DFT results

Calculations on CH₃CH₂OH* → CH₃CH₂O* + H* on Ru(0001) precovered with 1.3 hfac nm⁻² (1.59 nm² cell, hfac: hexafluoroacetylacetonate) with optB88-vdW//rev-vdW-DF2 (remark: the same calculation in rev-vdW-DF2 missed its lab check on clean surfaces' barriers; the barrier may be too high, as the path starts above the reactants' lowest state) yield an activation barrier from the adsorbed reactant of 1.29 eV and a reverse activation barrier from the separately adsorbed products of 1.66 eV.